Computed values

r2SCAN meta-GGA gives monoclinic CoNiPd [No. 12] a modulus of rigidity of 79.7 GPa, a tensile modulus of 211 GPa, a Poisson's ratio of 0.33, a crystallographic density Dx of 10.2 g cm⁻³, a bulk modulus (K) of 201 GPa and a universal anisotropy of 1.3. r2SCAN meta-GGA predicts that L12 Fe3Al has a R(450 nm) of 55 %, a R(550 nm) of 62 %, a R(633 nm) of 70 % and a R(650 nm) of 70 %. r2SCAN meta-GGA gives the 99Ru Mössbauer spectrum of Sc6Ru5Sn [Immm] a mean IS (vs. metallic Ru) of -0.14 mm/s. r2SCAN meta-GGA gives tetragonal V5Cr4Ir [No. 123] a μ0M of 0.11 T and a spin polarisation P(EF) of -66 %. r2SCAN+rVV10 gives monoclinic Cs2LaBiSe4 [No. 10] a formation energy of -1.5 eV/atom. r2SCAN+rVV10 predicts that C16H8F3NS3 [P-1] has a number of electrons in occupied 3p states per S atom of 3.8, a S 3p-band center vs. VBM (occupied states) of -3.92 eV, a number of electrons in occupied 2p states per F atom of 5.1 and a F 2p-band center vs. VBM (occupied states) of -6.66 eV. r2SCAN meta-GGA predicts that triclinic CoMn2RuN4 [No. 1] has a formation energy of -0.1 eV/atom. r2SCAN meta-GGA gives Li2BaMg(PO4)2 [P-3] an effective mass of electrons of 0.50 mₑ. r2SCAN meta-GGA gives tetragonal Y2HfSi2 [No. 127] a small-sphere absorption in water over the 400–700 nm range of 15 μm²/μm³ and a small-sphere absorption in water over the 700–1350 nm range of 6.2 μm²/μm³. r2SCAN meta-GGA gives monoclinic Gd2W3O12 a μ0M of 0.69 T. r2SCAN meta-GGA gives Zn2Ga3Al [P21/m] a calculated VBM–CBM gap of 0.0 eV. r2SCAN meta-GGA predicts that monoclinic BaCu6Te6Se [No. 3] has a nearest-neighbour Cu–Se distance of 2.38 Å, a nearest-neighbour Cu–Te distance of 2.56 Å and a nearest-neighbour Ba–Cu distance of 3.60 Å. r2SCAN meta-GGA gives Nb6RhZn [I4/mmm] a width of the energy range where the principal components of Re ε differ in sign of 0.00 eV and a ⟨ε2^inter⟩ (800–2500 nm) of 64. r2SCAN shifted to the HSE06 gap gives monoclinic Hg2Mo2O7 [No. 13] a refractive index at 589 nm at 34° to the c axis of 2.38, a refractive index for 589 nm light polarised parallel to the b-axis of 2.46 and a refractive index at 589 nm in a direction 49° from the a axis of 2.68. r2SCAN+rVV10 predicts that orthorhombic Ba3AuBi3 [No. 44] has a nearest-neighbour Au–Bi distance of 2.77 Å, a nearest-neighbour Bi–Bi distance of 3.23 Å, a nearest-neighbour Ba–Au distance of 3.40 Å and a nearest-neighbour Ba–Bi distance of 3.52 Å. r2SCAN meta-GGA gives tetragonal Cs4AgCd3F12 [No. 139] a mean Ag spin magnetic moment including the spin polarization it induces of 1 μ_B.